{"formula": "NaAg₃O₂", "sg": "#72", "xc": "r2SCAN meta-GGA", "conduction-band density of states effective mass [mₑ]": 1.104, "minimum directional electron effective mass [mₑ]": 0.844, "electron effective mass in the heaviest direction [mₑ]": 1.276, "vertical energy gap from the conduction band edge to the next band up [eV]": 1.14, "hole DOS mass [mₑ]": 1.387, "hole effective mass in the lightest direction [mₑ]": 0.747}